HSE06 on r2SCAN geometries gives an O atom (bonded to 3 In and 1 Zn; 2.72 Å from the defect) at an O vacancy holding one H (charge +1; as H on metal; the missing O was bonded to 2 In and 2 Zn; nearest metals Zn at 2.0 Å, Zn at 2.0 Å, In at 2.1 Å, Zn at 3.2 Å and Ga at 3.3 Å) in amorphous phase of InGaZnO4 (270 K/ps quench) (remark: such values missed their lab check; a learned potential made the glass; includes a lasting rearrangement of the glass) a nuclear quadrupole coupling constant C_Q of ¹⁷O of -3.34 MHz.

r²SCAN predicts that an O atom (bonded to 1 In and 3 Ga at 1.91 to 2.25 Å) in amorphous oxide with a metal composition of In:Ga:Zn = 4:2:3 (defect-free, melt-quenched sample 6) (remark: such values missed their lab check; a learned potential made the glass) has a nuclear quadrupole coupling constant C_Q of ¹⁷O of 2.50 MHz and an asymmetry parameter of the nuclear quadrupole interaction of 0.89.